Simulation summary

At the transition-state theory on rev-vdW-DF2//r2SCAN+rVV10 level, the reaction MoO2Cl2 → MoO2Cl* + Cl* at a full inhibitor layer of acetylacetone (enol) (bound by Hacac → C5H7O2* + ½ H2; 2.7 per nm²) on clean cobalt (0001) surface (A = 1.47 nm², P = 10 Pa) (remark: not checked against measurements; from a constrained structure, not a true saddle; the adsorbed precursor is ionized, so this holds only at about one per cell; the product can fall back, so it assumes a further step that takes 1 s; the top may be a constrained point on the way into the layer; with estimated vibrations) shows a log10 of the net turnover frequency in s⁻¹ at 250 °C, neglecting competing reactions of -9.7, a log10 of the net turnover frequency in s⁻¹ at 400 °C, neglecting competing reactions of -10.5 and a log10 of the net turnover frequency in s⁻¹ at 550 °C, neglecting competing reactions of -11.0.
According to transition-state theory on HSE06-D3(BJ)//r2SCAN+rVV10, the reaction PhCOOH → C7H5O2* + H* (by O-H scission, opening one of the surface's Si-N bonds; PhCOOH = benzoic acid) on non-crystalline Si3N4 with 4.3 surface NH2 and 4.3 surface NH per square nanometer (A = 1.16 nm², P = 10 Pa) (remark: r2SCAN+rVV10 missed its lab check on sticking probabilities; its edge-sharing tetrahedra may be unusually reactive; one patch of a glass that a learned potential made; the product can fall back, so it assumes a further step that takes 1 s; the saddle covers only part of the step; the slab has a lower form; with estimated vibrations) has a log10 of the net turnover frequency in s⁻¹ at 150 °C, neglecting competing reactions of 0.3, a log10 of the net turnover frequency in s⁻¹ at 250 °C, neglecting competing reactions of -2.2, a log10 of the net turnover frequency in s⁻¹ at 350 °C, neglecting competing reactions of -4.1 and a log10 of the net turnover frequency in s⁻¹ at 450 °C, neglecting competing reactions of -5.5.
At the transition-state theory on optB88-vdW//r2SCAN+rVV10 level, the reaction SiH3(NSi2H6) → SiH3* + NSi2H6* (opening one of the surface's Si-Si bonds) on Si(100) (2×1) reconstructed surface with every dimer atom capped by one H (A = 1.18 nm², P = 10 Pa) (remark: r2SCAN+rVV10 missed its lab check on sticking probabilities; the product can fall back, so it assumes a further step that takes 1 s; with estimated vibrations) shows a log10 of the net turnover frequency in s⁻¹ at 150 °C, neglecting competing reactions of -17.7, a log10 of the net turnover frequency in s⁻¹ at 250 °C, neglecting competing reactions of -14.7, a log10 of the net turnover frequency in s⁻¹ at 350 °C, neglecting competing reactions of -13.2 and a log10 of the net turnover frequency in s⁻¹ at 450 °C, neglecting competing reactions of -13.3.
According to transition-state theory on optB88-vdW//r2SCAN+rVV10, the reaction H2 → H* + H* (on the surface's metal atoms) on bare tetragonal W2N(001), of the β-Mo2N type (A = 1.46 nm², P = 10 Pa) (remark: r2SCAN+rVV10 missed its lab check on barriers; assumes that the H is carried off; its electronic state is in doubt; the adsorbed molecule has a nearly broken bond; the slab has a lower form) has a log10 of the net turnover frequency in s⁻¹ at 150 °C, neglecting competing reactions of 5.3, a log10 of the net turnover frequency in s⁻¹ at 250 °C, neglecting competing reactions of 5.2, a log10 of the net turnover frequency in s⁻¹ at 350 °C, neglecting competing reactions of 5.2 and a log10 of the net turnover frequency in s⁻¹ at 450 °C, neglecting competing reactions of 5.1.
At the transition-state theory on optB88-vdW//r2SCAN+rVV10 level, the reaction Mo(CO)6 → Mo(CO)5* + CO* at a full inhibitor layer of bis(dimethylamino)dimethylsilane (bound by SiMe2(NMe2)2 → SiC4H12N* + C2H6N*; 1.3 per nm²), less one molecule per cell, on clean tungsten (110) surface (A = 1.48 nm², P = 10 Pa) (remark: not checked against measurements; an unconfirmed saddle; with estimated vibrations) shows a log10 of the net turnover frequency in s⁻¹ at 150 °C, neglecting competing reactions of 4.1, a log10 of the net turnover frequency in s⁻¹ at 250 °C, neglecting competing reactions of 3.8 and a log10 of the net turnover frequency in s⁻¹ at 350 °C, neglecting competing reactions of 3.3.
At the transition-state theory on r2SCAN+rVV10 level, the reaction Et2S → C4H9S* + H* (by C-H scission, with the H going to the surface's N; Et2S = diethyl sulfide) on TiN (100), bare (A = 1.16 nm², P = 10 Pa) (remark: this method missed its lab check on sticking probabilities; the product can fall back, so it assumes a further step that takes 1 s; with estimated vibrations) shows a log10 of the net turnover frequency in s⁻¹ at 150 °C, neglecting competing reactions of -12.5, a log10 of the net turnover frequency in s⁻¹ at 250 °C, neglecting competing reactions of -12.4, a log10 of the net turnover frequency in s⁻¹ at 350 °C, neglecting competing reactions of -12.4 and a log10 of the net turnover frequency in s⁻¹ at 450 °C, neglecting competing reactions of -12.4.
According to transition-state theory on r2SCAN+rVV10, the reaction C7H18NO2Si* + H* → C3H9N + C4H10O2Si* at a full inhibitor layer of (3-aminopropyl)triethoxysilane (bound by APTES + H* → SiC7H18NO2* + C2H6O; 1.4 per nm²) on a-SiO2 slab with 4.1 surface OH per nm² (slab cell with a surface area of 1.45 nm²) (remark: this method missed its lab check on layers' densities and losses; a higher saddle may lie on the way; one patch of a glass that a learned potential made; the saddle covers only part of the step; the slab has a lower form) has a log10 of the net turnover frequency in s⁻¹ at 150 °C, neglecting competing reactions of -15.1, a log10 of the net turnover frequency in s⁻¹ at 250 °C, neglecting competing reactions of -9.5, a log10 of the net turnover frequency in s⁻¹ at 350 °C, neglecting competing reactions of -5.7 and a log10 of the net turnover frequency in s⁻¹ at 450 °C, neglecting competing reactions of -3.0.
According to transition-state theory on r2SCAN+rVV10, the reaction Ru(tmm)(CO)3 → Ru(tmm)(CO)3* (between the inhibitors; Ru(tmm)(CO)3 = tricarbonyl(trimethylenemethane)ruthenium) at a full inhibitor layer of benzaldehyde (bound by benzaldehyde → C7H5O* + ½ H2; 2.5 per nm²), less one molecule per cell, on clean ruthenium (0001) surface (A = 1.57 nm², P = 10 Pa) (remark: not checked against measurements; from a constrained structure, not a true saddle; the inhibitors move aside, over an unknown barrier; the top may be a constrained point on the way into the layer; with estimated vibrations) has a log10 of the net turnover frequency in s⁻¹ at 150 °C, neglecting competing reactions of 2.0, a log10 of the net turnover frequency in s⁻¹ at 250 °C, neglecting competing reactions of 1.3 and a log10 of the net turnover frequency in s⁻¹ at 350 °C, neglecting competing reactions of 0.8.
At the transition-state theory on r2SCAN+rVV10 level, the reaction HfCl4 → HfCl3* + Cl* at a full inhibitor layer of (dimethylamino)trimethylsilane (bound by SiMe3(NMe2) → SiC5H14N* + ½ H2; 2.0 per nm²), less one molecule per cell, on clean molybdenum (110) surface (A = 1.54 nm², P = 10 Pa) (remark: not checked against measurements; the product can fall back, so it assumes a further step that takes 1 s; with estimated vibrations) shows a log10 of the net turnover frequency in s⁻¹ at 150 °C, neglecting competing reactions of -0.1, a log10 of the net turnover frequency in s⁻¹ at 250 °C, neglecting competing reactions of -0.1 and a log10 of the net turnover frequency in s⁻¹ at 350 °C, neglecting competing reactions of -0.1.
At the transition-state theory on ωB97M-V//r2SCAN+rVV10 level, the reaction O-H* + Hf(MeCp)2Me2 → O-Hf(MeCp)Me2* + MeCpH (Hf(MeCp)2Me2 = dimethylbis(methylcyclopentadienyl)hafnium) at a full inhibitor layer of bis(dimethylamino)dimethylsilane (bound by SiMe2(NMe2)2 + H* → SiC4H12N* + C2H7N; 1.7 per nm²) on a-HfO2 slab with 6.7 surface OH per nm² (A = 1.19 nm², P = 10 Pa) (remark: not checked against measurements; a higher saddle may lie on the way; a surface atom is drawn up, over an unknown barrier; an unconfirmed saddle; crowded by its periodic images; one patch of a glass that a learned potential made; with estimated vibrations) shows a log10 of the net turnover frequency in s⁻¹ at 150 °C, neglecting competing reactions of -33.5, a log10 of the net turnover frequency in s⁻¹ at 250 °C, neglecting competing reactions of -27.6 and a log10 of the net turnover frequency in s⁻¹ at 350 °C, neglecting competing reactions of -23.6.
According to transition-state theory on optB88-vdW//r2SCAN+rVV10, the reaction [C4H10O3P]* + Ru(tmm)(CO)3 → [C4H10O3P]Ru(tmm)(CO)2* + CO (Ru(tmm)(CO)3 = tricarbonyl(trimethylenemethane)ruthenium) at a full inhibitor layer of butylphosphonic acid (bound by BuPO3H2 + OH* → PC4H10O3* + H2O; 5.4 per nm²), less one molecule per cell, on a-Al2O3 slab with 7.2 surface OH per nm² (A = 1.11 nm², P = 10 Pa) (remark: not checked against measurements; one patch of a glass that a learned potential made; the reference layer relaxed to a lower form; the slab has a lower form; with estimated vibrations) has a log10 of the net turnover frequency in s⁻¹ at 150 °C, neglecting competing reactions of -11.9, a log10 of the net turnover frequency in s⁻¹ at 250 °C, neglecting competing reactions of -9.8 and a log10 of the net turnover frequency in s⁻¹ at 350 °C, neglecting competing reactions of -8.4.
According to transition-state theory on optB88-vdW//r2SCAN+rVV10, the reaction Ru(dmbd)(CO)3 → Ru(dmbd)(CO)2* + CO (Ru(dmbd)(CO)3 = tricarbonyl(2,3-dimethylbutadiene)ruthenium) on m-ZrO2(-111) hydroxylated with 4.5 bridging OH nm⁻² (A = 1.33 nm², P = 10 Pa) (remark: r2SCAN+rVV10 missed its lab check on sticking probabilities) has a log10 of the net turnover frequency in s⁻¹ at 150 °C, neglecting competing reactions of -7.4, a log10 of the net turnover frequency in s⁻¹ at 250 °C, neglecting competing reactions of -6.4, a log10 of the net turnover frequency in s⁻¹ at 350 °C, neglecting competing reactions of -5.6 and a log10 of the net turnover frequency in s⁻¹ at 450 °C, neglecting competing reactions of -5.1.
According to transition-state theory on r2SCAN+rVV10, the reaction MoCl5 → MoCl4* + Cl* at a full inhibitor layer of trimethoxy(propyl)silane (bound by Si(nPr)(OMe)3 + H* → SiC5H13O2* + CH4O; 2.0 per nm²) on a-TiO2 slab with 4.1 surface OH per nm² (A = 1.46 nm², P = 10 Pa) (remark: not checked against measurements; from a constrained structure, not a true saddle; one patch of a glass that a learned potential made; the product can fall back, so it assumes a further step that takes 1 s; the true top may be higher; with estimated vibrations) has a log10 of the net turnover frequency in s⁻¹ at 250 °C, neglecting competing reactions of -0.7, a log10 of the net turnover frequency in s⁻¹ at 400 °C, neglecting competing reactions of -3.7 and a log10 of the net turnover frequency in s⁻¹ at 550 °C, neglecting competing reactions of -5.6.
According to transition-state theory on r2SCAN+rVV10, the reaction Hf(NMe2)4 → C8H23HfN4* + H* (by C-H scission; Hf(NMe2)4 = tetrakis(dimethylamido)hafnium) at a full inhibitor layer of butylphosphonic acid (bound by BuPO3H2 → PC4H10O3* + H*; 3.8 per nm²) on bare C54-TiSi2(001) (1.57 nm² cell, gas at 10 Pa) (remark: not checked against measurements; an unconfirmed saddle; assumes that the H is carried off; the slab has a lower form; with estimated vibrations) has a log10 of the net turnover frequency in s⁻¹ at 150 °C, neglecting competing reactions of -14.9, a log10 of the net turnover frequency in s⁻¹ at 250 °C, neglecting competing reactions of -13.5 and a log10 of the net turnover frequency in s⁻¹ at 350 °C, neglecting competing reactions of -12.4.
At the transition-state theory on r2SCAN+rVV10 level, the reaction Ru(tmm)(CO)3 → Ru(CO)3* + tmm* (Ru(tmm)(CO)3 = tricarbonyl(trimethylenemethane)ruthenium) at a full inhibitor layer of benzotriazole (bound by benzotriazole → C6H4N3* + ½ H2; 4.7 per nm²) on clean copper (111) surface (A = 1.48 nm², P = 10 Pa) (remark: not checked against measurements; a surface atom is drawn up, over an unknown barrier; from a constrained structure, not a true saddle; its electronic state is in doubt; the final products' energy is unknown; with estimated vibrations) shows a log10 of the net turnover frequency in s⁻¹ at 150 °C, neglecting competing reactions of -41.6, a log10 of the net turnover frequency in s⁻¹ at 250 °C, neglecting competing reactions of -33.7 and a log10 of the net turnover frequency in s⁻¹ at 350 °C, neglecting competing reactions of -28.4.